| compound | symmetry | system | method | remark | result |
|---|---|---|---|---|---|
| Co6Pd2Sn3Sb | Pmm2 | - | PBEsol+SOC | - | net magnetic moment 0.40 μB/atom |
| Cr2CoGe | P4/mmm | - | RPA@PBEsol | doubtful: it includes the strain energy of another functional's geometry | formation energy 0.03 eV/atom |
| Cd4SeSTe2 | Aem2 | - | optPBE-vdW | - | hole mass (harmonic mean over directions) 0.161 m_e; shear modulus (Hill average) 13.29 GPa; Young's modulus (Hill average) 35.98 GPa; Poisson's ratio (Hill average) 0.353; longitudinal speed of sound in a polycrystal 3.338 km/s |
| AuIn2 | Pnma | - | SOGGA11 | - | density of states within about 0.4 eV of the Fermi level 0.378 states/eV per atom |
| AuGa | Pnma | - | PET-MAD-S 1.6 (machine-learned potential) | - | bulk modulus 93 GPa |
| AgHgInTe3 | Cm | - | PBE0-1/3 | - | computed band gap 1.40 eV |
| LiNaTa2Se6 | Amm2 | - | GGA-PBEsol | - | formation energy -0.61 eV/atom |
| MnFe14Al | Cmmm | +0.5% uniaxial strain along [001] | r²SCAN | - | net magnetic moment 2.27 μB/atom |
| NbAuIn | P63/mmc | - | AM05 | - | formation energy -0.03 eV/atom |
| La4ZnCd2HgSi4 | C2 | at 3 GPa | r²SCAN | - | volume 23.6 Å³/atom |
| Ag5InF8 | C2/m | - | r²SCAN | - | formation energy -1.61 eV/atom |
| Ti3Pt2NiSi3 | P3m1 | +2% uniaxial strain along [11-20], other dimensions held | AK13 | - | computed band gap 0.93 eV |